Simulation summary

At the transition-state theory on rev-vdW-DF2//r²SCAN+rVV10 level, the etch step Cl2(g) → Cl (held as an anion, near the surface but with no covalent bond to it) + Cl (on the site's own Si and its neighbour Si), with the surface's Si-Si (the named bond) parted (the first reaction of Cl2 near the Si-Si dimer bond of (*Ge)2(*SiCl)SiCl; Ge in place of two of the site's Si neighbours) on (2×1) Si(100) with Cl on every dimer atom, one each (surface unit cell of 1.18 nm²) (remark: r2SCAN+rVV10 missed its lab check on barriers; another bond may react more easily) shows a log10 r (r in s⁻¹ per free site) from the gas phase at 1 Torr, 25 °C of -4.8, a log10 r (r in s⁻¹ per free site) from the gas phase at 1 Torr, 250 °C of -1.7, a log10 r (r in s⁻¹ per free site) from the gas phase at 1 Torr, 600 °C of 0.1, a base-10 logarithm of the forward rate constant in s⁻¹ at 25 °C, with the adsorbed state as the initial state of 2.4 and a base-10 logarithm of the forward rate constant in s⁻¹ at 250 °C, with the adsorbed state as the initial state of 6.3.